Simulation summary

[LAK + Boltzmann transport with a constant mean free path] orthorhombic Au3Hf in Pmmn, geometry optimized at the r²SCAN level, axis convention a < c < b (remark: the same calculation in r2SCAN missed its lab check; a component's sign depends on the scattering that is assumed; so anisotropic that a polycrystal's value can lie far from the mean): ordinary weak-field Hall coefficient at 295 K (negative if electron-like) (field along a) = -1.09 ×10⁻¹⁰ m³/C, ordinary weak-field Hall coefficient at 295 K (negative if electron-like) (field along b) = -0.113 ×10⁻¹⁰ m³/C, ordinary weak-field Hall coefficient at 295 K (negative if electron-like) (field along c) = 0.492 ×10⁻¹⁰ m³/C, ordinary weak-field Hall coefficient at 295 K (negative if electron-like) (averaged over directions) = -0.236 ×10⁻¹⁰ m³/C
[r2SCAN ΔSCF] elemental silicon (Si), interstitial arsenic atom, charge -1, atom: As with 6 Si at 2.26 to 2.91 Å, part of the defect (remark: such values missed their lab check; one k-point can split like atoms by about 0.3 eV): core-level As 3d binding-energy shift (relative to As on Si's site at charge +1) = -2.67 eV, initial-state part of the As 3d shift (relative to As on Si's site at charge +1) = -2.35 eV, final-state (screening) part of the As 3d shift (relative to As on Si's site at charge +1) = -0.32 eV
[DD-PBE0 on HSE06 geometries] sinoite (disilicon dinitride oxide), hydrogen-oxygen pair (H_i–O_N), charge -1, spin 1/2, about C1 symmetry, nucleus: N with 3 Si at 1.72 to 1.81 Å, 3.58 Å from the atom with the most spin (remark: this charge is never the stable one): isotropic ¹⁴N hyperfine coupling a = 13.9 MHz, axial ¹⁴N hyperfine coupling b (A∥ = a + 2b) = 0.82 MHz, quadrupole coupling eQVzz/h of ¹⁴N = -2.47 MHz, net spin on the atom (in its Voronoi cell) = 0.029 electrons
[r2SCAN with HSE06 band edges] cubic aluminum monophosphide, interstitial sodium atom (remark: a lower state may be missing): highest stable charge = 1 e, lowest stable charge = 0.00 e
[scalar-relativistic Hartree-Fock] an isolated pair of neutral Ca and Ge atoms, lowest electronic state found, classical scattering by the repulsive part of the potential, by centre-of-mass energy (remark: not checked against measurements): momentum-transfer cross section (at 100 eV) = 3.93 Å², momentum-transfer cross section (at 300 eV) = 2.25 Å², momentum-transfer cross section (at 1000 eV) = 1.09 Å², momentum-transfer cross section (at 3000 eV) = 0.545 Å²
[r2SCAN-D4//ωB97X-D3(BJ)] the gas-phase dissociative ionization e⁻ + InMe2(nBu) → InMe2 + nBu⁺ (rearranged) + 2 e⁻ (remark: not checked against measurements): thermochemical threshold energy at 0 K = 9.35 eV
[ωB97M-V//ωB97X-D3(BJ)] gaseous Ir(dmae)2, name: bis(2-dimethylaminoethoxo)iridium (remark: not checked against measurements): adiabatic ionization energy = 5.77 eV
[DFT (PBEsol)] diffusion of the Si vacancy along the Σ11 (113)[1-10] symmetric tilt grain boundary in fluorite CoSi2 (remark: not checked against measurements): migration barrier (along [1-10]) = 1.31 eV, migration barrier (along [33-2]) = 2.10 eV, migration barrier in the easiest direction minus the bulk's = -0.42 eV, migration barrier in the easiest direction minus the bulk's, plus the segregation energy = -2.08 eV
[r2SCAN ΔSCF on r2SCAN+rVV10 geometries] α-cristobalite SiO2(101) surface with 4.9 single silanol groups per nm², C atom (in C7H11HfO2; bonded to 3 C and Hf) of the adsorbed product of the step O-Hf(MeCp)2(OMe)* + H2O → O-Hf(MeCp)(OH)(OMe)* + MeCpH (earlier: Hf(MeCp)2Me(OMe) binds at O-H and loses Me as CH4), surface coverage 0.61 nm⁻² (remark: its lab check passed, but had no case like this; the product may have lower forms): core-level C 1s binding energy (from the vacuum level of the adsorbate-free surface, calibrated to one measured line) = 290.66 eV
[PBE0-D3(BJ)//ωB97X-D3(BJ)] gaseous CCl2Br, name: bromodichloromethyl radical: adiabatic ionization energy = 7.98 eV
[optB88-vdW//r2SCAN+rVV10] bare TiN(100) surface, reaction MoCl5 → MoCl5* (between the inhibitors) at a full inhibitor layer of 1-hexyne (bound by BuCCH → C6H9* + ½ H2; 5.6 per nm²), simulation cell cross-section 1.78 nm² (remark: not checked against measurements; other bonds change too; the inhibitors move aside, over an unknown barrier): reaction energy (from the separated reactants to the adsorbed products) = -2.17 eV
[DFT (r2SCAN)] InGaZnO4 (amorphous, low density, 4.75 g/cm³), O atom (bonded to 2 In and 2 Zn; 2.77 Å from the defect) at an O vacancy holding two H (charge 0; as two H on metals; the missing O was bonded to 2 In, 1 Ga and 1 Zn; nearest metals Zn at 2.0 Å, Ga at 2.4 Å, In at 2.5 Å, In at 2.5 Å and Ga at 3.3 Å) (remark: such values missed their lab check; a learned potential made the glass): quadrupole coupling C_Q of ¹⁷O = -3.19 MHz, field-gradient asymmetry η = 0.52
[hybrid DFT (HSE06)] gallium monoarsenide (GaAs), phosphorus replacing gallium, lowest-energy structure taken separately for each charge: transition level above the valence band top at a hydrostatic volume change of -1.5% (+2/+1) = 0.718 eV, transition level above the valence band top at a hydrostatic volume change of +1.5% (+2/+1) = 0.691 eV, transition level above the valence band top at -2% biaxial strain in the (001) plane in the most favourable orientation (+2/+1) = 0.636 eV, transition level above the valence band top at +2% biaxial strain in the (001) plane in the most favourable orientation (+2/+1) = 0.539 eV, transition level above the valence band top at -1% strain under uniaxial stress along [110] in the most favourable orientation (+2/+1) = 0.642 eV, transition level above the valence band top at +1% strain under uniaxial stress along [110] in the most favourable orientation (+2/+1) = 0.654 eV
[DFT (r2SCAN)] a-In–Ga–Zn–O with cation ratio In:Ga:Zn = 1:1:2, Zn atom (bonded to 5 O; to 4 O without the defect; 2.97 Å from the defect) at an O vacancy (charge +2; the missing O was bonded to 1 In, 1 Ga and 2 Zn; nearest metals Zn at 1.8 Å, In at 2.3 Å, Zn at 2.5 Å, Zn at 3.0 Å and Ga at 3.1 Å) (remark: such values missed their lab check; a learned potential made the glass; includes a lasting rearrangement of the glass): quadrupole coupling C_Q of ⁶⁷Zn = 25.7 MHz, field-gradient asymmetry η = 0.58
[transition-state theory on HSE06-D3(BJ)//r2SCAN+rVV10] amorphous Al2O3 bearing 7.2 fluorine atoms per square nanometer, reaction HfCl4 → HfCl3* + Cl*, 1.11 nm² periodic slab, gas held at 10 Pa (remark: r2SCAN+rVV10 missed its lab check on sticking probabilities; an unconfirmed saddle; includes a rearrangement of the surface; one patch of a glass that a learned potential made; the slab has a lower form; with estimated vibrations): Arrhenius activation energy of the reaction from the adsorbed state (250 °C) = 0.29 eV, log10 of the rate constant of the reaction from the adsorbed state in s⁻¹ (250 °C) = 10.2, log10 of the forward rate per site in s⁻¹, ignoring the reverse reaction (250 °C) = 4.1
[hybrid DFT (HSE06)] interstitial vanadium inside the layer in free-standing monolayer 2H-WSe2 (remark: the same atoms are lower as another defect; such values missed their lab check): transition level above valence band (+1/0) = 1.00 eV, transition level below conduction band (+1/0) = 1.08 eV, transition level relative to the vacuum level (+1/0) = -4.48 eV, transition level above valence band (0/-1) = 2.10 eV, transition level below conduction band (0/-1) = -0.03 eV, transition level relative to the vacuum level (0/-1) = -3.37 eV
[ωB97M-V//ωB97X-D3(BJ)] the gas-phase dissociative ionization e⁻ + Sc(NH2) → Sc + NH2⁺ + 2 e⁻ (remark: not checked against measurements): thermochemical threshold energy at 0 K = 14.69 eV
[B3LYP-D4/C-PCM] silicon nitride cluster model Si(NH2)3-NHSiH3 in the second intermediate state of its Si–N bond-breaking reaction with NH3 in water, 3 further explicit waters, etchant at 1 mol/L, associative path; at this point: adduct: Si-N distance (bond to the leaving group) = 1.940 Å
[DD-r2SCAN] monoclinic hafnium(IV) oxide in P21/c, nitrogen-hydrogen pair (N_i–H_i), net magnetization 1 μB (q = +1), 0 μB (q = 0), metastable geometry for q = +1 (remark: one charge is never the lowest (negative U); the host also self-traps holes; from an extrapolated curve; such barriers missed their lab check, and real ones can be far lower): classical capture barrier from the configuration-coordinate curves (hole capture at charge 0) = 0.04 eV
[a collision-limit estimate on CCSD(T)//PBE0-D3(BJ)] gas-phase reaction TaCl4(OEt) → TaCl4 + OEt (remark: not checked against measurements): log10 of an upper bound on the high-pressure rate constant in s⁻¹ (200 °C) = -25.1, log10 of an upper bound on the high-pressure rate constant in s⁻¹ (300 °C) = -17.3, log10 of an upper bound on the high-pressure rate constant in s⁻¹ (400 °C) = -11.8
[r2SCAN+rVV10] substrate-free Hf0.5Zr0.5O2 film 16 cation layers thick, cut parallel to the (100) plane of the tetragonal P42/nmc crystal, hkl relative to a 3.6 Å × 3.6 Å × 5.2 Å cell, alternating Hf and Zr cation planes, unpassivated (remark: not checked against measurements): mean bond length in cation layer 7 (counted from the surface, mean of both faces) = 2.146 Å, mean bond length in cation layer 8 (counted from the surface, mean of both faces) = 2.150 Å
[ωB97X-D3(BJ)] gaseous SnMe3(NEt2)⁺, doublet, cation of: (diethylamido)trimethyltin: Hirshfeld charge on the Sn atom = 0.62 e, Hirshfeld charge on each methyl ligand = -0.03 e, Hirshfeld charge on the diethylamido ligand = 0.48 e, Hirshfeld spin population on the Sn atom = 0.02, Hirshfeld spin population on each methyl ligand = 0.01, Hirshfeld spin population on the diethylamido ligand = 0.96
[ωB97M-V//ωB97X-D3(BJ)] GaCl2⁻ + SiCl3 channel of dissociative attachment to Ga(SiCl3)Cl2 in the gas phase (remark: not checked against measurements): thermochemical threshold energy at 0 K = -0.25 eV
[r2SCAN+rVV10] WS2 bilayer in the fully eclipsed AA configuration (AbA AbA), with -1% biaxial strain applied, stacking notation starts at the bottom, capitals mark anions (remark: not checked against measurements): energy relative to AbA BcB stacking = 63.49 meV per unit cell, interlayer spacing between the facing atomic planes = 3.721 Å